1. HCOOH adsorbed on fluorinated α-Al2O3(0001), with 15.3 bridging F per nm², coverage 0.73 per nm², intact: r2SCAN+rVV10 shortest adsorbate-surface O(ads)···Al(surf) contact (non-bonded) 3.26 Å, maximum change in C–O bond length upon adsorption -0.005 Å, maximum change in O–H bond length upon adsorption 0.001 Å, maximum change in C–H bond length upon adsorption 0.000 Å